Simulation summary

Task: estimate the r2SCAN on r2SCAN+rVV10 geometries result for a suspended 12-cation-layer-thick TiO2 membrane cut parallel to the (110) plane of anatase (I41/amd) (with 1 adsorbed HF per face in a 25 Å² surface unit cell) (remark: not checked against measurements; sensitive to the arrangement of H).
Answer: magnitude of the vacuum potential step across the slab 0.01 eV

Task: estimate the PBEsol on r2SCAN+rVV10 geometries result for a free-standing Hf0.5Zr0.5O2 slab (parent phase: non-polar orthorhombic Pbcn, orientation: (101), cation layers: 8) (indices based on a 4.9 × 5.7 × 5.2 Å unit cell, layered Hf/Zr ordering, 2 adsorbed H2O per face, 41 Å² surface cell) (remark: not checked against measurements; it may have no barrier to the lower form; sensitive to the arrangement of H; only metastable).
Answer: magnitude of the vacuum potential step across the slab 0.12 eV

Task: estimate the r2SCAN+rVV10 result for a free-standing HfO2 slab (parent phase: non-polar orthorhombic Pbcn, orientation: (101), cation layers: 8) (reference cell for hkl: 4.9 × 5.7 × 5.2 Å, adsorbate loading per face: 2 H2O per 41 Å²) (remark: not checked against measurements; sensitive to the arrangement of H).
Answer: magnitude of the vacuum potential step across the slab 0.00 eV

Q: What does LDA on r2SCAN+rVV10 geometries give for a free-standing (110)-cut membrane of rutile-structured GeO2 (P42/mnm) comprising 4 cationic layers (2×1 slab model with a 36 Å² cross section, 2 HF added to each of its two faces) (remark: not checked against measurements; sensitive to the arrangement of H)?
A: The magnitude of the vacuum potential step across the slab is 0.00 eV.